{"formula": "Ti2ZnN MAX phase", "case": "point defect C_N, 1 of 8 replaced", "xc": "HSE12", "D(E) averaged from about 0.4 eV below to about 0.4 eV above E_F [states/eV per atom]": 0.307}
{"formula": "Ru2Co3", "sg": "Immm", "case": "(110) surface, 8.4 Å thick", "xc": "DFT-r2SCAN", "magnetic moment [μB per atom]": 1.24}
{"formula": "Ti3Rh6Sn2Ge", "sg": "Immm", "xc": "DFT-r2SCAN", "theoretical band gap [eV]": 0.00}
{"formula": "HfSn2Se6", "sg": "P-31m", "case": "isolated sheet, 3L", "xc": "mTASK", "theoretical band gap [eV]": 1.26}
{"formula": "Zr2MoAu", "sg": "P4/mmm", "case": "(110) surface, 7.2 Å film", "xc": "r²SCAN+SOC", "remark": "doubtful: it includes the strain energy of another functional's geometry", "specific surface energy [J/m2]": 1.89}
{"formula": "Nb6Mo5Rh", "sg": "Immm", "case": "(001) surface, 6.8 Å thick", "xc": "HSE12", "D(E) averaged from about 0.2 eV below to about 0.2 eV above E_F [states/eV per atom]": 0.827}
{"formula": "Sc2InN3", "sg": "P4/nmm", "case": "(100) surface, 8.0 Å thick", "xc": "DFT-HSE06", "theoretical band gap [eV]": 0.39}
{"formula": "CuBiMo2O8", "sg": "P1", "case": "neutral Bi interstitial, 36-atom cell", "xc": "WC", "total spin moment m_s of the cell [μ_B]": 1, "largest single-site spin moment (m_max) [μ_B]": 0.615}
{"formula": "Mg3Cu8In", "sg": "Cm", "case": "neutral point defect Cu_Mg (next to 12 Cu, 1 In and 3 Mg), 36-atom simulation cell, with respect to the elemental phases", "xc": "DFT-HSE06", "remark": "doubtful: it includes the strain energy of another functional's geometry", "defect formation enthalpy ΔH_f [eV]": 0.67}
{"formula": "Co2Pd2Ni5", "sg": "C2/m", "case": "(100) surface, 10.2 Å thick", "xc": "DFT-HSE06", "remark": "doubtful", "work function Φ [eV]": 4.12}
{"formula": "CdSn3At8", "sg": "Pm", "xc": "rVV10", "electron effective mass m* [m0]": 0.21}
{"formula": "KV2Br5Cl", "sg": "Cm", "xc": "DFT (LDA)", "magnetic moment [μB per atom]": 0.56}
{"formula": "protactinium tetrachloride", "sg": "I4_1/amd", "case": "(001) surface, 11.2 Å thick", "xc": "DFT-HSE06", "theoretical band gap [eV]": 2.10}
{"formula": "Sn7Si5", "sg": "Pm", "case": "neutral Sn vacancy (site 7 of 7), 24-atom cell", "xc": "optB86b-vdW", "theoretical gap between the highest occupied and lowest unoccupied levels [eV]": 0.000}
{"formula": "Co4Cu", "sg": "P-6m2", "xc": "DFT-PBEsol", "second-order elastic constant C13 [GPa]": 120.5, "second-order elastic constant C33 [GPa]": 399.4, "second-order elastic constant C44 [GPa]": 82.65, "largest single-site spin moment (m_max) [μ_B]": 1.595, "ν_H": 0.317}
{"formula": "akimotoite (magnesium metasilicate)", "case": "point defect Re_Si, 1 of 8 replaced", "xc": "LAK", "remark": "doubtful: it includes the strain energy of another functional's geometry", "substitution energy E_sub [eV]": 4.87}
{"formula": "InGaP2", "sg": "Cm", "case": "(010) surface, 10.0 Å film", "xc": "HISS", "theoretical band gap [eV]": 1.93, "expt.": "bulk Ga0.5In0.5P (alloy, F-43m): band gap 1.85 eV (direct)"}
{"formula": "InGa2PAs2", "sg": "P3m1", "case": "neutral point defect v_As (next to 4 In), 36-atom supercell", "xc": "DFT-HSE06", "theoretical gap between the highest occupied and lowest unoccupied levels [eV]": 0.000}
{"formula": "strontium dialuminate", "sg": "C2/c", "case": "point defect K_Sr, 1 of 4 replaced", "xc": "DFT-r2SCAN", "total spin moment m_s of the cell [μ_B]": 1, "largest single-site spin moment (m_max) [μ_B]": 0.444}
{"formula": "Ga3Al2NP4", "sg": "Cm", "xc": "DFT (LDA)", "theoretical band gap [eV]": 0.78}
{"formula": "Mg2CdN2", "sg": "I4/mmm", "case": "(110) surface, 4.4 Å thick", "xc": "DFT-r2SCAN", "EA [eV]": 3.45}
{"formula": "RuInO4", "case": "(001) slab, ~8 Å thick, indexed on the ordered crystal's axes, outermost O replaced by Se", "xc": "DFT-HSE06", "D(E) averaged from about 0.2 eV below to about 0.2 eV above E_F [states/eV per atom]": 0.213}
{"formula": "CaVB4", "sg": "P6/mmm", "case": "point defect Mn_V, 1 of 4 replaced", "xc": "DFT-PBEsol", "substitution energy E_sub [eV]": 1.70}
{"formula": "Mg3Au2In2Ge2", "sg": "Cm", "xc": "DFT-HSE06", "theoretical band gap [eV]": 0.00}
{"formula": "MgAg3Zn3", "sg": "P63/m", "xc": "optPBE-vdW", "theoretical band gap [eV]": 0.00}
{"formula": "Zr2TiVS8", "sg": "P2/m", "xc": "r²SCAN+D3(BJ)", "D(E) averaged from about 0.4 eV below to about 0.4 eV above E_F [states/eV per atom]": 0.261, "DOS spin polarization near E_F [%]": 70.09, "largest single-site spin moment (m_max) [μ_B]": 1.244}
{"formula": "Sr3Fe2O7", "sg": "I4/mmm", "case": "point defect N_O (site 1 of 3), 1 of 28 replaced", "xc": "r²SCAN+rVV10", "D(E) averaged from about 0.4 eV below to about 0.4 eV above E_F [states/eV per atom]": 0.179, "DOS spin polarization near E_F [%]": 14.78, "total spin moment m_s of the cell [μ_B]": 30.36, "largest single-site spin moment (m_max) [μ_B]": 3.299}
{"formula": "YSc2N3", "sg": "Pmmn", "case": "point defect C_N (next to 4 Sc and 2 Y), doped with 4.17% carbon", "xc": "DFT-r2SCAN", "remark": "doubtful: the moment doesn't fit the electron count, so bands are partly filled on this k-mesh", "total spin moment m_s of the cell [μ_B]": 0.694, "largest single-site spin moment (m_max) [μ_B]": 0.312}
{"formula": "Sr3NbTi2O9", "sg": "P-3m1", "case": "point defect N_O (next to 2 Ti), 1 of 27 replaced", "xc": "BLYP", "D(E) averaged from about 0.4 eV below to about 0.4 eV above E_F [states/eV per atom]": 0.170}
{"formula": "IrCo3Ni", "sg": "R3m", "xc": "DFT-r2SCAN", "v_t (polycrystal) [km/s]": 3.159, "θ_D from the mean sound velocity [K]": 461.0}
{"formula": "chalcopyrite silver gallium selenide", "sg": "I-42d", "case": "point defect Co_Ag, 1 of 8 replaced", "xc": "DFT-r2SCAN", "substitution energy E_sub [eV]": 0.96}
{"formula": "BaAgI3", "sg": "C2/m", "case": "(001) surface, 5.1 Å thick", "xc": "DFT-HSE06", "specific surface energy [J/m2]": 0.08}